A Ga atom (bonded to 4 O at 1.83 to 1.88 Å) in a-InGaZnO$_{4}$ cooled at a rate of 270 × 10¹² K/s (melt-quench model no. 3, without defects) was studied in r²SCAN with semicore states (remark: such values missed their lab check; a learned potential made the glass), where its quadrupole coupling C_Q of ⁷¹Ga equals 15.4 MHz.

electron-impact ion-pair formation from gas-phase AsClBr giving AsBr⁺ and Cl⁻ was studied in B2GP-PLYP-D3(BJ)//ωB97X-D3(BJ) (remark: not checked against measurements), where its thermochemical threshold energy at 0 K equals 8.26 eV.

a two-atom system of uncharged Mn and Ru in free space (most stable electronic state found within the spin-unrestricted approach) was studied in scalar-relativistic r²SCAN, where its expectation value of S² (1.2 Å apart) equals 3.76, its expectation value of S² (1.3 Å apart) equals 3.77, its expectation value of S² (1.4 Å apart) equals 0.83, its expectation value of S² (1.5 Å apart) equals 0.80, its expectation value of S² (1.6 Å apart) equals 3.89 and its expectation value of S² (1.8 Å apart) equals 4.99.

Within r²SCAN+rVV10, one Pt atom on unsupported monolayer h-BN with a four-atom pore (one N and its three neighbours missing) (at the relaxed adatom position) (remark: this method missed its lab check) is found to have a distance from the sheet's mid-plane of 0.00 Å.

The reaction P-O + NH3 → P-NH2 + H-O of one molecule with one P-O bond in BPSG (Si$_{28}$B$_{6}$P$_{4}$O$_{75}$ model, Si:B:P = 14:3:2) (single representative site, bond length 1.57 Å, bond angle 138° at the leaving O, nearest neighbors 4 O for the attacked P and 1 P and 1 Si for the leaving O) was studied in r²SCAN on r²SCAN+rVV10 geometries (remark: barely checked against measurements; the glass is a bond-switching model; probably about 0.2 eV too low, to judge by coupled cluster on molecules; the highest of 2 saddles; the H passes by way of another atom; a higher saddle may lie on the way), where its transition-state energy (relative to the free gas and the empty glass) equals 1.66 eV.

Within PW6B95-D3(BJ)//ωB97X-D3(BJ), the gas-phase silylation Ni(CH2CHCH2)Cp + Si2H6 → Ni(SiH3)Cp + SiH3CH2CHCH2 (remark: not checked against measurements) is found to have an activation enthalpy at 298 K (from separated reactants, triplet path) of 82.0 kJ/mol.

Within HSE06-D3(BJ)//r²SCAN+rVV10, the reaction N-H* + Ru(dmpd)2 → N-Ru(dmpd)* + Hdmpd (Ru(dmpd)2 = bis(2,4-dimethylpentadienyl)ruthenium) at a full inhibitor layer of acetic acid (bound by AcOH + NH2* → C2H3O2* + NH3; 4.3 per nm²), less one molecule per cell, on amorphous Si3N4 with 4.3 NH2 and 4.3 NH per nm² (1.16 nm² cell) (remark: not checked against measurements; a spectator ligand has slipped on or left its metal; its edge-sharing tetrahedra may be unusually reactive; one patch of a glass that a learned potential made; the slab has a lower form) is found to have a transition-state energy (relative to the separated reactants) of 2.43 eV, an activation barrier (from the adsorbed state) of 3.30 eV, a shift of the transition-state energy by the inhibitor (inhibited less uninhibited surface, each at its best site) of 2.16 eV and a reaction energy (from the separated reactants to the adsorbed products) of 1.35 eV.

Within r²SCAN ΔSCF on r²SCAN+rVV10 geometries, a C atom (in a molecule with no bond to the surface; bonded to H and 2 C) of intact adsorbed hexafluoroacetylacetone (enol) on α-cristobalite SiO$_{2}$(101) surface with 4.9 single silanol groups per nm² (adsorbate coverage of 0.61 per nm²) (remark: its lab check passed, but had no case like this) is found to have a core-level C 1s binding energy (from the vacuum level of the adsorbate-free surface, calibrated to one measured line) of 291.76 eV.

dissociative electron ionization of gaseous Rh(allyl) to the allyl cation, a neutral rhodium atom and 2 electrons was studied in ωB97M-V//ωB97X-D3(BJ) (remark: not checked against measurements; a ground state's spin is unsure; an atom's spin-orbit lowering may be too small), where its thermochemical threshold energy at 0 K equals 11.06 eV.

Within ωB97M-V//ωB97X-D3(BJ), the gas-phase dissociative ionization e⁻ + GeMe2Cl → GeMe2⁺ + Cl + 2 e⁻ (remark: not checked against measurements) is found to have a thermochemical threshold energy at 0 K of 10.94 eV.

Within LDA on rescaled PBEsol geometries, scandium trialuminide(243) surface (L12 structure, unreconstructed, vicinal to (111), second lowest-energy edge termination in PBEsol at midway chemical potentials, whose least coordinated atom is Al with 6 neighbours, with 0.33 fewer Sc atoms per period than the crystal and its terraces would have) (remark: not checked against measurements) is found to have a surface energy (chemical potentials midway between the pure elements' limits) of 1.73 J/m2.

Within ωB97M-V/SMD//B3LYP-D4, the aqueous cleavage of the Hf-O bond of Hf(OH)3-OAl(OH)2(H2O) (a cluster model of doped or mixed HfO2) by F⁻ (explicit solvation by 3 further H2O, 1 mol dm⁻³ etchant, mechanism in which the metal first coordinates the new ligand) (remark: this method missed its lab check; the metal has fewer neighbors than in many solids, so may react far more easily than its film; the metal may hold too few waters; ωB97M-V's barriers on metals are below measured ones; forms with a further bridge, which can be much lower, were left out) is found to have a Gibbs energy barrier at 25 °C (largest rise from the reactants or any minimum reached first) of 57.0 kJ/mol and a log10 of the Eyring rate per bond in s⁻¹ (25 °C, 1 mol/L of etchant) of 2.8.

gaseous WO(NH2)2 (name: diamidooxotungsten) was studied in binary-encounter-Bethe (BEB) theory on Hartree-Fock orbitals with an ωB97M-V threshold (remark: not checked against measurements; Hartree-Fock's electronic state may differ from DFT's), where its total electron-impact ionization cross section at 50 eV equals 10.7 Å², its total electron-impact ionization cross section at 70 eV equals 11.4 Å², its total electron-impact ionization cross section at 100 eV equals 11.2 Å², its total electron-impact ionization cross section at 200 eV equals 9.13 Å², its total electron-impact ionization cross section at 500 eV equals 5.49 Å² and its total electron-impact ionization cross section at 1000 eV equals 3.36 Å².

Within LAK ΔSCF on r²SCAN geometries, an O atom (neighbours Ga at 1.89 Å (which has 5 O), Zn at 1.94 Å (4 O), Zn at 1.94 Å (4 O); 3.45 Å from the defect) at interstitial H (charge -1; as H on metal; nearest metals Zn at 1.6 Å, In at 2.1 Å, Zn at 2.5 Å, Ga at 2.5 Å and Zn at 3.2 Å) in amorphous multicomponent oxide with In, Ga and Zn cations in a mole ratio of 2:1:2 (remark: not checked against measurements; a learned potential made the glass; usually not the lowest form at this charge; includes a lasting rearrangement of the glass; without the cell's charged background, about 0.2 eV higher per unit of positive charge) is found to have a core-level O 1s binding-energy shift (relative to its element's mean in the defect-free film) of -0.20 eV.

Within r2SCAN, antipolar orthorhombic (Pbca) ZrO2 with Y on 12.5% of the cation sites and compensating vacancies on 3.12% of the O sites, with the dopants filling adjacent cation planes in turn, normal to the polar phase's a axis (stress-free, Zr28Y4O62 cell) (remark: not checked against measurements) is found to have a calculated band gap (counting any defect levels) of 4.17 eV.

a parallel bilayer of SnS2 on GaS midway between AbbA BcA and AbbA CaB stacking (stacking listed bottom to top, anions in uppercase, layers strained to a common in-plane lattice constant) was studied in r²SCAN+rVV10 (remark: not checked against measurements), where its energy relative to AbbA BcA stacking equals 15.19 meV per unit cell, its interlayer spacing between the facing atomic planes equals 3.261 Å and its electrostatic potential step (vacuum above minus below) equals -15.1 mV.

Within rev-vdW-DF2//r²SCAN+rVV10, AlEt3 adsorbed on bare Si0.5Ge0.5(100), with buckled dimers (p(2×2)) (coverage 0.82 per nm², reacted: split into AlC4H10 (on Ge) and C2H5 (on Si), 1 Al-C bond opened) (remark: the same calculation in r2SCAN+rVV10 missed its lab check; one random arrangement of the alloy; counts from the monomer, though the vapour can be largely dimers; other products may be lower) is found to have a reactive adsorption energy from the gas (negative if exothermic) of -2.39 eV.

The reaction H2 → H* + H* on Ru(0001), with a full layer of H in fcc hollows (1.01 nm² cell) was studied in optB88-vdW//r²SCAN+rVV10 (remark: not checked against measurements; the product is barely a minimum), where its reaction energy (from the separated reactants to the adsorbed products) equals 0.95 eV.

a substrate-free Hf$_{0.5}$Zr$_{0.5}$O$_{2}$ film 8 cation layers thick, cut parallel to the (101) plane of the tetragonal P42/nmc crystal (indexed with a = 3.6 Å, b = 3.6 Å, c = 5.2 Å, Hf and Zr on alternating planes, each surface with 4 × (2 F in place of one O) per 45 Å²) was studied in r²SCAN+rVV10 (remark: not checked against measurements; the film left that phase as it relaxed, and what it became depends on the search), where its mean bond length of F bound to 2 cations (inside the film) equals 2.16 Å and its mean Bader charge of F bound to 2 cations (inside the film) equals -0.80 e.

The etch step (*Si)GeBr3 → *SiBr + GeBr2(g) (GeBr2 leaving) on Si(111), with one H on each top Si atom (1.15 nm² cell) was studied in r²SCAN+rVV10 (remark: not checked against measurements), where its reaction energy (to the adsorbed products, before desorption) equals 0.42 eV.

an Sn atom at an interstitial site inside a suspended 1T-SnSe$_{2}$ monolayer was studied in dielectric-dependent range-separated hybrid r²SCAN (remark: a shallow level, mostly set by the cell's size; depends on the cell's size; the same atoms are lower as another defect; such values missed their lab check), where its transition level above valence band (+2/+1) equals 1.04 eV, its transition level below conduction band (+2/+1) equals 1.32 eV and its transition level relative to the vacuum level (+2/+1) equals -6.00 eV.

Within transition-state theory on ωB97M(2)//PBE0-D3(BJ), the gas-phase reaction Ta(NtBu)(NEt2)3 + H2 → Ta(NtBu)H(NEt2)2 + HNEt2 (remark: not checked against measurements) is found to have a log10 of the rate per molecule in s⁻¹ under 100 Pa of the co-reactant (200 °C) of -8.6, a log10 of the rate per molecule in s⁻¹ under 100 Pa of the co-reactant (300 °C) of -6.5 and a log10 of the rate per molecule in s⁻¹ under 100 Pa of the co-reactant (400 °C) of -5.0.

O$_{i}$ in gallium(III) nitride (spin-polarized, total moment 1 μB at charge state -1 and 0 μB at charge state -2, not the lowest-energy structure but a metastable one at charge state -1) was studied in HISS + one-dimensional multiphonon theory with HSE06 coupling (remark: one charge is never the lowest (negative U); depends on where the coupling is taken; such values missed their lab check badly, and real capture can be far faster), where its direct multiphonon capture cross-section at 300 K (electron capture at charge -1) equals 1e-18 cm².

An ordered monolayer of the amine C18H39N (R-NH2 → RNH2*, R = octadecyl) on bare Mo(110) was studied in BEEF-vdW on rev-vdW-DF2 geometries (remark: this kind of calculation missed its lab check), where its packing density with the lowest energy per molecule (out of 3.58, 4.09 and 4.77) equals 4.77 molecules/nm².

An O atom (bonded to 3 In and 1 Ga at 1.89 to 2.55 Å) in a-InGaO (In:Ga = 1:1) (melt-quench model no. 4, without defects) was studied in r2SCAN (remark: such values missed their lab check; a learned potential made the glass), where its quadrupole coupling C_Q of ¹⁷O equals 3.15 MHz and its field-gradient asymmetry η equals 0.58.

Within HSE06 (partly with r²SCAN force constants) + T-matrix and Boltzmann transport, Zn$_{Cd}$ in cadmium telluride (defect conc. 1E20/cm³, charge 0) (remark: the same calculation in r2SCAN missed its lab check; a lower structure may have been missed; this charge state may not be the stable one) is found to have a lattice thermal conductivity at 300 K (free paths limited by boundaries to 20 nm) of 1.38 W/(m K), a lattice thermal conductivity at 300 K (free paths limited by boundaries to 100 nm) of 2.62 W/(m K) and a lattice thermal conductivity at 300 K (free paths limited by boundaries to 1000 nm) of 4.60 W/(m K).

The reaction H(g) + F* → HF(g) (abstraction by a radical) at a surface C atom at a step's edge on otherwise H-covered 4H-SiC(0001) with bilayer steps (a neighbouring C bears H, 2.62 nm² cell) was studied in HSE06-D3(BJ)//r²SCAN+rVV10 (remark: r2SCAN+rVV10 missed its lab check on barriers; a barrierless path may exist), where its activation barrier (from the adsorbed state) equals 0.70 eV, its transition-state energy (relative to the separated reactants) equals 0.67 eV, its reverse barrier (from the adsorbed products) equals 2.67 eV and its overall barrier (largest rise from any state to a later one, desorption included) equals 0.70 eV.

Within HSE06 on r²SCAN+rVV10 geometries, wurtzite AlN with Ca on 4.17% of the cation sites and O on 4.17% of the anion sites (fully relaxed Al$_{46}$Ca$_{2}$N$_{46}$O$_{2}$ supercell, one special quasi-random structure) (remark: this method missed its lab check) is found to have a calculated band gap (counting any defect levels) of 5.11 eV.

Within non-spin-polarized r²SCAN+rVV10//rev-vdW-DF2, the reaction N(CH3)3* → CH3N(CH2)CH3* + H* on γ-TiAl(110) (remark: the same calculation in rev-vdW-DF2 missed its lab check; these minima needn't be the lowest) is found to have a forward barrier from the local minimum just before the transition state of 1.671 eV and a reverse barrier from the local minimum just after the transition state of 1.774 eV.

Within a collision-limit estimate on CCSD(T)//PBE0-D3(BJ), the gas-phase reaction SiH3(hfac) → SiH3 + hfac (hfac: hexafluoroacetylacetonato) (remark: not checked against measurements) is found to have a log10 of an upper bound on the high-pressure rate constant in s⁻¹ (200 °C) of -25.3, a log10 of an upper bound on the high-pressure rate constant in s⁻¹ (300 °C) of -17.5 and a log10 of an upper bound on the high-pressure rate constant in s⁻¹ (400 °C) of -12.0.

Within r²SCAN+rVV10, a C atom (in C4H10AlO; bonded to 3 H and C; one of 2 alike) of reacted AlMe2(OiPr) (split into C4H10AlO (on Rh) and CH3 (on Rh)) on bare Rh(111) surface (adsorbate coverage of 1.01 per nm²) (remark: other products may be lower) is found to have a shortest bond length C-H of 1.09 Å, a longest bond length C-H of 1.10 Å, a bond length C-C of 1.51 Å and a height above the adsorbate-free surface's top heavy atom of 3.3 Å.

the reaction cyclo[CH2CH2CH2CHCH]* → cyclo[CH2CH2CHCHCH]* + H* on Si-terminated hexagonal MoSi2(10-11) was studied in harmonic transition-state theory on r²SCAN+rVV10//rev-vdW-DF2 (remark: the same calculation in rev-vdW-DF2 missed its lab check on barriers; a much lower path may exist), where its log10 of the forward rate constant in s⁻¹ (200 °C) equals -2.6, its log10 of the forward rate constant in s⁻¹ (300 °C) equals 0.2, its log10 of the forward rate constant in s⁻¹ (400 °C) equals 2.2, its log10 of the backward rate constant in s⁻¹ (300 °C, per site at unit coverages) equals 3.6 and its log10 of the reaction probability per collision from the gas (300 °C) equals -3.7.